[GGA-PBE] (110)-oriented Ge-I surface, slab thickness 6.0 Å, H-passivated: electron affinity (EA) = 3.54 eV